Within optB88-vdW//rev-vdW-DF2, WO$_{2}$F* → WO$_{2}$* + F* on the Si-terminated tetragonal WSi$_{2}$(112) surface (remark: the same calculation in rev-vdW-DF2 missed its lab check) is found to have a forward barrier E$_{a}$,fwd, referenced to the adsorbed reactant of 0.40 eV.